DFT results

1. a-In-Ga-O (cation ratio In:Ga = 1:1), O atom (of those within 4 Å) whose 1s level changes most at an O vacancy holding one H (charge +1): HSE06 ΔSCF on r²SCAN geometries (remark: not checked against measurements; a learned potential made the glass; some sites aren't minima in HSE06; some sites include a lasting rearrangement of the glass) 1σ spread of the O 1s core-level binding-energy shift over 24 sites 0.46 eV
2. a-In-Zn-O (cation ratio In:Zn = 1:2), O atom (of those within 4 Å) whose 1s level changes most at interstitial H (charge -1): LAK ΔSCF on r²SCAN geometries (remark: not checked against measurements; a learned potential made the glass; some sites may ionize in a larger cell; some sites aren't minima in HSE06; some sites include a lasting rearrangement of the glass; most sites probably have a lower form) 1σ spread of the O 1s core-level binding-energy shift over 28 sites 0.37 eV
3. In-Ga-Zn oxide (amorphous, 1:4:1 metal atomic ratio), O atom (of those within 4 Å) whose 1s level changes most at an O vacancy (charge +2): LAK ΔSCF on r²SCAN geometries (remark: not checked against measurements; a learned potential made the glass; most sites include a lasting rearrangement of the glass) 1σ spread of the O 1s core-level binding-energy shift over 34 sites 0.51 eV
4. a-In-Zn-O (cation ratio In:Zn = 1:3), O atom (of those within 4 Å) whose 1s level changes most at interstitial H (charge -1): r²SCAN ΔSCF (remark: not checked against measurements; a learned potential made the glass; some sites may ionize in a larger cell; some sites aren't minima in HSE06; some sites include a lasting rearrangement of the glass; most sites probably have a lower form) 1σ spread of the O 1s core-level binding-energy shift over 28 sites 0.33 eV